Simulation summary

| Formula | Space group | Functional | Calculated VBM–CBM gap [eV] |
|---|---|---|---|
| Ca5Ir19P12 | P-62m | r²SCAN | 0.00 |
| tetragonal In2SiTe | I-42d | r2SCAN+rVV10 | 0.84 |
| rhombohedral Ba2AgP | R3m | HSE06 | 1.18 |
| hexagonal Zr2Zn2GaAl | P-6m2 | r²SCAN | 0.00 |
| orthorhombic Ba2AuHfSe5 | Cmc21 | HSE06 | 0.00 |
| tetragonal Rb2IrBr5Cl | I4mm | HSE06 | 0.81 |
| orthorhombic Na2As3 | Fmmm | HSE06 | 0.00 |
| hexagonal K2OsO3 | P63/m | HSE06 | 3.22 |
| hexagonal Na6MgO4 | P63mc | r²SCAN | 2.87 |
| monoclinic Rb2ThS3 | C2/m | HSE06 | 3.83 |
| tetragonal SrNiGe3 | I4mm | r²SCAN | 0.00 |
| monoclinic C12H16Br2MnN8 | C2/c | HSE06 | 4.50 |